Calculated properties

## Ca3HfZr2Bi6 [C2/m, #12]
PET-OMAD-S (machine-learned potential) results
formation energy from the elements: -0.57 eV per atom

## ordered In0.5Ga0.5VO4 [C2/m, #12]
rVV10 results
remark: doubtful: it includes the strain energy of another functional's geometry
formation energy from the elements: -2.21 eV per atom

## ordered Hg0.5Zn0.5S0.875Se0.125 [P3m1, #156]
PET-OMat-S (machine-learned potential) results
formation energy from the elements: -0.43 eV per atom

## V2WTi2 [R-3m, #166]
HSE06 results
remark: doubtful: it includes the strain energy of another functional's geometry
formation energy from the elements: 0.05 eV per atom

## SrZrPt2 [P4/mmm, #123]
r²SCAN results
formation energy from the elements: -0.99 eV per atom

## ordered Ta0.75Nb0.25Rh [I4/mmm, #139]
PBEsol results
formation energy from the elements: -0.47 eV per atom

## Rb3SbTe3 [R3m, #160]
HSE06 results
formation energy from the elements: -0.85 eV per atom

## SrAg2Si2 [I4/mmm, #139]
PBEsol results
formation energy from the elements: -0.36 eV per atom

## InGa5As6 [P3m1, #156]
LDA results
remark: doubtful: it includes the strain energy of another functional's geometry
formation energy from the elements: -0.28 eV per atom

## ordered Mo0.5W0.5GeSi [C2/m, #12]
PBEsol results
formation energy from the elements: -0.30 eV per atom

## ordered Mg0.25Hg0.75S0.5Te0.5 [R3m, #160]
PET-MAD-S 1.6 (machine-learned potential) results
formation energy from the elements: -0.40 eV per atom

## LaNiZnGe [R3m, #160]
r²SCAN results
formation energy from the elements: -0.50 eV per atom